DFT results

rhombohedral GdInTe₂ in R3̄m, no. 166 by r2SCAN+rVV10 -> distance between the nearest gadolinium and tellurium atoms 3.11 angstrom, distance between the nearest indium and tellurium atoms 3.38 angstrom
KFeO2 in Pbca by r2SCAN+U -> distance between the nearest iron and oxygen atoms 1.86 angstrom, distance between the nearest potassium and oxygen atoms 2.63 angstrom
rhombohedral Ba₃FeUSe₆ in R3̄c, no. 167 by r2SCAN+rVV10 shifted to the HSE06 gap -> long-wavelength refractive index 2.52, electronic part of the relative permittivity (εel) 6.33, 589 nm refractive index 2.99, long-wavelength Δn 0.258, refractive-index anisotropy at 589 nm 1.063, threshold energy for direct absorption of 1 per micrometer 1.92 eV
Sc7Pd3 in P63mc by r²SCAN -> saturation magnetisation μ_0M_s 0.14 T, Fermi-level spin polarization 23 %
monoclinic Fr₄Sb₂Se₅ in Cm, no. 8 by r2SCAN+rVV10 -> calculated E_gap 2.2 eV
Ce3GaS6 in Cmc21 by r²SCAN -> distance between the nearest gallium and sulfur atoms 2.28 angstrom, distance between the nearest cerium and sulfur atoms 2.77 angstrom
tetragonal TaCu₄Zn₅ in P4/mmm, no. 123 by r²SCAN -> reflectance at 450 nm 48 %, reflectance at 550 nm 52 %, reflectance at 633 nm 67 %, reflectance at 650 nm 71 %
cubic LaRh₃C in Pm3̄m, no. 221 by r²SCAN -> volume per atom 15 Å³/atom
monoclinic Ag₃SeF in P2₁/c, no. 14 by r²SCAN -> E_above_hull 0.0 meV per atom, atomisation energy per atom 2.98 eV atom⁻¹, density 7.83 g/cm^3
Ca2MnAlO6 in P21/c by r2SCAN+U -> resistivity–mean free path product along the worst axis 30.7 ×10⁻¹⁶ Ω m², spin polarization of the current -100 %
SrBiO3 in R3 by r²SCAN -> dE_g/dP 35.8 meV/GPa, calculated band gap volume deformation potential -3.24 eV, calculated derivative of the smallest direct gap with respect to ln V -3.07 eV, K 90.5 GPa
tetragonal Pd₂CuGa in P4/mmm, no. 123 by r²SCAN -> distance between the nearest palladium and copper atoms 2.64 angstrom, distance between the nearest palladium and gallium atoms 2.64 angstrom